Calculated properties

With MS-PBEl, we obtain for LaAg₂Pb₂ intermetallic (I4/mmm) an electronic DOS in a window of about ±0.4 eV centered on the Fermi energy of 0.328 states/eV per atom.

With r²SCAN, we obtain for Zr₈TeSe₂S (Cm) (superlattice period 1 + 1) an electronic DOS in a window of about ±0.4 eV centered on the Fermi energy of 0.524 states/eV per atom.

Calculations on BaSr₂Mg intermetallic (P4mm) with r²SCAN yield an electronic DOS in a window of about ±0.4 eV centered on the Fermi energy of 1.121 states/eV per atom, a polycrystalline shear modulus in the Voigt-Reuss-Hill approximation of 8.87 GPa, an aggregate Young's modulus Y (VRH) of 21.85 GPa, an elastic stiffness coefficient c11 of 24.86 GPa, an elastic stiffness coefficient c12 of 5.28 GPa and an elastic stiffness coefficient c13 of 10.81 GPa.

With TPSS, we obtain for ordered NbSe₀.₅S₀.₅ (Pmm2) (superlattice period 4 + 4) an electronic DOS in a window of about ±0.4 eV centered on the Fermi energy of 0.678 states/eV per atom.

Calculations on Ta₂WTi intermetallic (P4/mmm) with MS-B86bl yield an electronic DOS in a window of about ±0.4 eV centered on the Fermi energy of 1.304 states/eV per atom.

With MN15-L, we obtain for the barium scandium nitride BaScN₃ (Pm3̄m) an electronic DOS in a window of about ±0.4 eV centered on the Fermi energy of 1.031 states/eV per atom.

With BLYP, we obtain for the magnesium aluminum yttrium carbide MgAlY₆C₂ (P4/mmm) (superlattice period 1 + 1) an electronic DOS in a window of about ±0.4 eV centered on the Fermi energy of 0.743 states/eV per atom.

Calculations on Fe₃AlSiGe (P4/mmm) (superlattice period 1 + 1) with HSE12 yield an electronic DOS in a window of about ±0.4 eV centered on the Fermi energy of 0.169 states/eV per atom.

Calculations on ordered W₀.₅Mo₀.₅Ru (P4/mmm) with r²SCAN yield an electronic DOS in a window of about ±0.4 eV centered on the Fermi energy of 0.938 states/eV per atom.

Calculations on Pd₃Cu₂ intermetallic (R3̄m) with r²SCAN yield an electronic DOS in a window of about ±0.4 eV centered on the Fermi energy of 0.875 states/eV per atom.

Calculations on IrRh₂Al₃ intermetallic (P4/mmm) with GGA-PBEsol yield an electronic DOS in a window of about ±0.4 eV centered on the Fermi energy of 0.327 states/eV per atom, a polycrystalline shear modulus in the Voigt-Reuss-Hill approximation of 113.2 GPa, an aggregate Young's modulus Y (VRH) of 290.7 GPa, an elastic stiffness coefficient c11 of 354.0 GPa, an elastic stiffness coefficient c12 of 157.3 GPa and an elastic stiffness coefficient c13 of 161.4 GPa.

With r²SCAN, we obtain for Pt₂AgIn intermetallic (P4/mmm) an electronic DOS in a window of about ±0.4 eV centered on the Fermi energy of 0.262 states/eV per atom.